## β-Si3N4, interstitial carbon atom (C_i), charge 0, spin 1, about Cs symmetry, nucleus: N with 3 Si at 1.72 to 1.74 Å, 4.03 Å from the atom with the most spin, mean of 2 alike
HSE06 hybrid DFT results
¹⁴N isotropic hyperfine coupling constant: 1.20 MHz
axial part b of the ¹⁴N hyperfine interaction (A∥ = a_iso + 2b): 0.44 MHz
¹⁴N quadrupole coupling constant e²qQ/h: -2.30 MHz
asymmetry parameter η: 0.06
net unpaired spin inside the atomic Voronoi polyhedron: 0.014 electrons
atomic s spin population ρs (PAW sphere): 0.001 electrons